At the r2SCAN meta-GGA level, Hf4FeP (P4/mcc) shows an incompressibility of 138 GPa. According to r2SCAN+U, NiHfF6 (Fm-3m) has a mean atomic volume of 15.9 Å^3/atom. At the r2SCAN meta-GGA level, EuIrIn4 (Cmcm) shows a formation enthalpy of -0.49 eV/atom. According to r2SCAN meta-GGA, Mg4AuGe (P4/mmm) has an interband ε_2 at 0.5 eV of 30, an interband ε_2 at 0.75 eV of 34, an interband ε_2 at 1 eV of 33, an interband ε_2 at 1.25 eV of 21, an interband ε_2 at 1.5 eV of 14 and an interband ε_2 at 2 eV of 7.5. At the r2SCAN meta-GGA level, Mg2Cu6As5 (I4/mmm) shows an abs. cross section per particle volume (small sphere in water, 400–700 nm) of 18 μm²/μm³ and an abs. cross section per particle volume (small sphere in water, 700–1350 nm) of 8.3 μm²/μm³. According to r2SCAN meta-GGA, Cu2HgGeSe2S2 (C2) has a mean atomic volume of 21.5 Å^3/atom. According to r2SCAN meta-GGA, Ag2Cr2GeS6 (C2/m) has a hole effective mass along b of 0.61 m_0, a valence-band hole effective mass at an angle of 8° to a of 2.8 m_0 and a hole effective mass at 8° from the normal to the ab plane of 5.3 m_0. At the r2SCAN meta-GGA level, Ti8GeSb2 (C2/m) shows a magnitude of C_Q(Sb) of 55.2 MHz and a frequency of the uppermost Sb NQR line of 15.3 MHz. At the r2SCAN+rVV10 level, Pb2Fe(CN)6 (P-3) shows a distance between the nearest carbon and nitrogen atoms of 1.17 Å, a distance between the nearest iron and carbon atoms of 1.87 Å and a distance between the nearest lead and nitrogen atoms of 2.43 Å. According to r2SCAN meta-GGA, MgMnPt4Ga2 (C2/m) (remark: elastically unstable) has an elastic stiffness C11 of 281 GPa, an elastic stiffness C12 of 116 GPa, an elastic stiffness C13 of 146 GPa, an elastic stiffness C22 of 277 GPa, an elastic stiffness C23 of 112 GPa and an elastic stiffness C33 of 274 GPa. According to r2SCAN+rVV10, CaSn2Te4 (Cmcm) has an E_F-referenced center of mass of the occupied Te 5p partial DOS of -2.71 eV. At the r2SCAN meta-GGA level, SrGa2Al3 (C2/m) shows an elastic stiffness C11 of 116 GPa, an elastic stiffness C12 of 33.0 GPa, an elastic stiffness C13 of 29.8 GPa, an elastic stiffness C22 of 105 GPa, an elastic stiffness C23 of 33.5 GPa and an elastic stiffness C33 of 118 GPa. According to r2SCAN+rVV10, C26H36B10O8 (P-1) has an electron m* at 26° relative to the a axis of 4.2 m_0, a conduction-band effective mass at 16° to the b direction of 6.1 m_0 and an electron effective mass along an axis tilted 9 degrees from [111] of 14 m_0. According to r2SCAN meta-GGA, Rb2BaTa2O7 (I4/mmm) has an elastic stiffness C11 of 279 GPa, an elastic stiffness C12 of 60.6 GPa, an elastic stiffness C13 of 41.7 GPa, an elastic stiffness C33 of 113 GPa, an elastic stiffness C44 of 24.9 GPa and an elastic stiffness C66 of 88.1 GPa. According to r2SCAN+rVV10, Ba2Sc2Bi2P (I4/mmm) has a mean net atomic charge of Ba from Bader analysis of 1.20 e, a mean net atomic charge of Sc from Bader analysis of 1.56 e, a mean net atomic charge of Bi from Bader analysis of -1.76 e and a mean net atomic charge of P from Bader analysis of -2.00 e. At the r2SCAN meta-GGA level, CaPdAl9 (P6_3/mmc) shows a Bader volume averaged over Ca sites of 15.4 Å³, a Bader volume averaged over Pd sites of 33.8 Å³ and a Bader volume averaged over Al sites of 16.9 Å³.